Simulation summary

At the r2SCAN level, Ca2Ni3PdSn4 in P-4m2 shows a nearest-neighbour bond length d(Ni–Sn) of 2.49 Å, a nearest-neighbour bond length d(Pd–Sn) of 2.60 Å and a nearest-neighbour bond length d(Ca–Sn) of 3.34 Å.
At the r2SCAN level, Zn₂CuSeO₆ in No. 15 shows a nearest-neighbour bond length d(Se–O) of 1.79 Å, a nearest-neighbour bond length d(Zn–O) of 1.93 Å and a nearest-neighbour bond length d(Cu–O) of 1.96 Å.
According to r2SCAN, Ga₇Pd₄Ca₃ in No. 12 has an ε_2^inter(0.5 eV) of 96, an ε_2^inter(0.75 eV) of 69, an ε_2^inter(1 eV) of 48, an ε_2^inter(1.25 eV) of 33, an ε_2^inter(1.5 eV) of 26 and an ε_2^inter(2 eV) of 19.
At the r2SCAN level, ordered Rb₀.₇₅K₀.₂₅O₂ in No. 121 shows a principal component of the electric field gradient at the potassium site of -0.37 ×10²¹ V/m², an EFG asymmetry parameter η at the K site of 0.04, a magnitude of the K quadrupole coupling constant of 0.537 MHz and a position of the highest-frequency peak in the potassium NQR spectrum of 0.269 MHz.
At the r2SCAN+U level, V₃Zn₂O₈ in No. 1 shows a 24 component of the elastic stiffness tensor in Voigt notation of -5.1 GPa, a 25 component of the elastic stiffness tensor in Voigt notation of 9.8 GPa, a 26 component of the elastic stiffness tensor in Voigt notation of 15.4 GPa, a 34 component of the elastic stiffness tensor in Voigt notation of 27.6 GPa, a 35 component of the elastic stiffness tensor in Voigt notation of -14.4 GPa and a 36 component of the elastic stiffness tensor in Voigt notation of 5.7 GPa.
According to r2SCAN+rVV10, BaNbAs in P4/nmm has a reflectivity (450 nm) of 42 %, a reflectivity (550 nm) of 37 %, a reflectivity (633 nm) of 35 % and a reflectivity (650 nm) of 35 %.
According to r2SCAN+rVV10, Fr₂B₂S₅ in No. 63 has an electron band mass of 1.90 mₑ.
According to r2SCAN, Co₃SrGe₂ in No. 194 has a nearest-neighbour bond length d(Co–Ge) of 2.35 Å, a Co–Co nearest-neighbor distance of 2.46 Å and a nearest-neighbour bond length d(Sr–Ge) of 3.14 Å.